Calculated properties

| Formula | Symmetry | Method | Modulus of rigidity [GPa] | Modulus of elasticity [GPa] | Poisson ratio | Crystal density [g/cm³] | Bulk modulus (K) [GPa] | Universal anisotropy index (5G_V/G_R + K_V/K_R − 6) |
|---|---|---|---|---|---|---|---|---|
| Ca2VPt7P3 | I-4m2 | r2SCAN | 57.2 | 154 | 0.35 | 12.1 | 165 | 0.20 |